DFT results

We ran r2SCAN meta-GGA on intermetallic Ti2WCu (P4/mmm) and found that its unit-cell edge length a is 3.175 Å, its c is 6.025 Å, its density is 9.380 g/cm3, its mean NN distance is 2.698 Å and its minimum interatomic distance is 2.692 Å. When CaHSBr (P6_3mc) is calculated with HSE06 hybrid DFT, the unit-cell edge length a is 4.354 Å, the c is 13.12 Å, the density is 2.360 g/cm3, the mean NN distance is 2.118 Å and the minimum interatomic distance is 1.340 Å. We ran rVV10 on CaSb2F12 (C2) and found that its unit-cell edge length a is 5.175 Å, its unit-cell edge length b is 8.900 Å and its c is 9.748 Å. When I substituting for Te (6-fold site) in a sheet of GdTe3 (1 in 24) is calculated with GGA-PBEsol, the unit-cell edge length a is 4.310 Å, the vertical distance between the top and bottom atoms is 9.057 Å, the average of the 6 shortest interatomic distances from the doping site is 3.192 Å and the per-atom area change ΔA/A_0 is 0.822 %. We ran r2SCAN meta-GGA on the calcium zinc gallium silicide Ca2Zn4Ga3Si (P-4m2) and found that its unit-cell edge length a is 4.148 Å and its c is 10.77 Å. We ran r2SCAN meta-GGA on Ge substituting for Si (4-fold site) in Zr2NiSi2 (C2/m) (1 in 12) and found that its unit-cell edge length a is 9.814 Å, its unit-cell edge length b is 3.895 Å, its c is 9.518 Å, its average of the 4 shortest interatomic distances from the doping site is 2.430 Å and its per-atom volume change ΔV/V_0 is 0.481 %. We ran GGA-PBEsol on a Cl_Te center in ordered PbSe0.5Te0.5 (Pmn2_1) (1 in 8) and found that its unit-cell edge length a is 4.411 Å, its unit-cell edge length b is 12.57 Å, its c is 4.436 Å, its average of the 6 shortest interatomic distances from the doping site is 3.180 Å and its per-atom volume change ΔV/V_0 is -0.859 %. When a Na_Cu center in intermetallic Au3Cu (Pm-3m) (1 in 8) is calculated with r2SCAN meta-GGA, the unit-cell edge length a is 4.026 Å, the average of the 12 shortest interatomic distances from the doping site is 2.889 Å and the per-atom volume change ΔV/V_0 is 1.079 %.